| formula | space group | system | functional | remark | result |
|---|---|---|---|---|---|
| bare NiSi(010), in the setting Pnma, whose b is the shortest axis | - | surface Ni atom (bonded to 4 Si, and to Al of the adsorbate; 0.1 Å below the adsorbate-free surface's top heavy atom) beside reacted AlMe2(OiPr) (split into C4H10AlO (on Ni and Si) and CH3 (on Si)), coverage 0.44 per nm² | r²SCAN ΔSCF on r²SCAN+rVV10 geometries | its lab check passed, but had no case like this; the thin slab distorts; the surface is metastable, as it has a lower form; its calibration, in a metal, may not carry over; other products may be lower | Ni 2p3/2 core-level binding energy (CLBE, Fermi-level reference, aligned to one measured peak) 853.27 eV |
| gas-phase reaction Hf(CH3O)3Cp + Si(OH)2(OSiH3)2 → Hf(OSi(OH)(OSiH3)2)(CH3O)2Cp + CH3OH | - | second reactant: a molecular model of a geminal silanol; surface modeled: silica | r²SCAN-D4//ωB97X-D3(BJ) | not checked against measurements | 298 K reaction enthalpy -32.5 kJ/mol |
| the reaction CH3C(O)CHCCH2* → CH3CO* + CH2CCH* on Si-terminated IrSi(011) (axes b < a < c) | - | - | rev-vdW-DF2 | - | length of the breaking C-C bond at the TS 2.19 Å; modulus of the imaginary harmonic frequency of the transition structure on a rigid slab 341 cm^-1; Bader charge on the adsorbate in the transition state (net) -1.54 e; ZPE(TS) − ZPE(reactant state) -0.05 eV |
| isolated Au atom on unsupported graphene with a divacancy whose rim has 4 C sites occupied by N | - | - | r²SCAN+rVV10 | not checked against measurements; the atom falls into the opening, which then holds it; leaving the opening costs more | cross-layer diffusion barrier starting at the landing site 0.00 eV |
| low-density a-InGaZnO4 model with ρ = 4.75 g·cm⁻³ | - | Zn atom (bonded to 4 O; 3.59 Å from the defect) at an O vacancy holding one H (charge -1; as H on metal; the missing O was bonded to 2 In and 1 Zn; nearest metals In at 2.1 Å, In at 2.1 Å, Zn at 2.2 Å, Zn at 2.7 Å and Zn at 3.6 Å) | LAK on r²SCAN geometries | such values missed their lab check; a learned potential made the glass; metals trap two of the electrons, and in HSE06 such forms are almost never as stable as charge +1 | ⁶⁷Zn quadrupole coupling C_Q (eQV_zz/h) 11.6 MHz |
| 2×1-reconstructed Si(100) slab with both atoms of every dimer singly H-terminated | - | C atom (in C4F5; bonded to 2 F and C; 3.4 Å above the adsorbate-free surface's top heavy atom) of reacted hexafluorobutadiene (split into C4F5 (on Si) and F (on Si)), adsorbed at an areal density of 0.85/nm² | PBEsol ΔSCF on r²SCAN+rVV10 geometries | not checked against measurements; other products may be lower; less sure, as electrons probably drifted into a level that the hole pulls down | C 1s core-level shift with respect to C bound to 2 F and another C in gaseous C4F6 -2.31 eV |
| hydrolysis of the Si-Si bond in SiH2(OH)-SiH2SiH3 (a cluster model of silicon) in aqueous solution | - | associative reaction in pure water with 3 more waters included explicitly, alternative to the lowest route found | PBE0-D3(BJ)/SMD//B3LYP-D4 | this method missed its lab check | Gibbs free energy of activation ΔG‡ at 25 °C for the greatest climb from the reactants or any previously reached minimum 92.7 kJ/mol |
| AlMe2Cl adsorbed on hydroxylated β-Ga2O3(010), with 5.8 terminal OH and 5.8 bridging OH per nm² | - | coverage 0.73 per nm², intact | r²SCAN+rVV10 | - | d_min(Al_ads-O_surf) 1.84 Å; smallest H-acceptor separation among surface-donated O-H···Cl hydrogen bonds 2.27 Å; largest adsorption-induced change in Al-Cl bond length 0.182 Å; largest adsorption-induced change in Al-C bond length 0.013 Å |
| NbBr* + * → Nb* + Br* on Si-terminated NbSi2(10-12), with * a surface site | - | - | harmonic transition-state theory on RPBE//rev-vdW-DF2 | the surface itself rearranges | log10 of the reverse rate constant in s⁻¹ at 300 °C, per site at unit coverages 10.8 |
| appearance of Cl⁺ from gaseous CoCl2(NH2) under electron impact (co-products: CoCl(NH2) + 2 e⁻) | - | - | r²SCAN-D4//ωB97X-D3(BJ) | not checked against measurements; an electronic state is unsure | thermochemical threshold at 0 K 15.89 eV |
| antiparallel bilayer of WSi2N4 in AbBcBbA CbBaBbC stacking | - | anion positions in capital letters, lowest atomic plane first | LDA | not checked against measurements | VBM relative to the vacuum level above -5.313 eV; conduction band edge E_c relative to the vacuum level on the upper side -3.336 eV |
| the gas-phase reaction CH3C(CH3)NC(CH3)O → CH3C(CH3)NH + CH2CO | - | - | r²SCAN-D4//PBE0-D3(BJ) | not checked against measurements | ΔH_298K of reaction 123.0 kJ/mol |
| zinc-blende InAs | F-43m | Li on In's site, in the growth that favours it most, with chemical potentials relative to the elements of -1.14 eV for Li and -0.72 eV for In | r²SCAN+rVV10 with HSE06 band edges + a hydrogenic model with r²SCAN's band mass | not checked against measurements | E_form at the VBM (q = 0) 2.07 eV; E_form at the VBM (q = -1) 2.09 eV |
| reaction cyclo[CH2CH2CH2CH2CH2CH]* → cyclo[CH2CH2CH2CH2CHCH]* + H* on Si-terminated C49-TiSi2(021) (axes a < c < b) | - | - | harmonic transition-state theory on RPBE//rev-vdW-DF2 | - | log10 of the rate constant of the forward reaction in s⁻¹ at 200 °C -0.4; log10 of the rate constant of the forward reaction in s⁻¹ at 300 °C 2.0; log10 of the rate constant of the forward reaction in s⁻¹ at 400 °C 3.7; log10 of the reverse rate constant in s⁻¹ at 300 °C, per site at unit coverages 3.5 |
| gas-phase dissociative electron attachment e⁻ + MeCpH → MeCp⁻ + H | - | parent molecule: 1-methylcyclopentadiene | PBE0-D3(BJ)//ωB97X-D3(BJ) | not checked against measurements | thermochemical threshold at 0 K 1.71 eV |
| intermediate of the gas-phase ligand exchange CoCp(CO)2 + AlH3 → CoH(CO)2 + AlH2Cp | - | singlet spin state, old bonds retained alongside the new | ωB97X-D3(BJ) | - | Al-C internuclear distance for the bond formed in going from reactants to products 2.11 Å; Mayer bond order of the new Al–C bond made by the reaction 0.83 |